Simulation summary

Within MS-B86bl, a (100)-oriented surface of Y2Ni2Sn (#127) (10.9 Å film) is found to have a work function of 2.76 eV. Within SOGGA, the (11-20) surface of Ti4C2PSe (P-6m2) (4.8 Å film) is found to have a work function of 4.20 eV. Within rev-vdW-DF2, the (010) surface of Sr2PdAuIn4 (Amm2) (6.8 Å film) is found to have a work function of 3.56 eV. A slab model of the (110) surface of Ti3W2Zn (about 9 Å thick, with Zr for the outermost Ti) was studied in BLYP, where its work function equals 3.21 eV.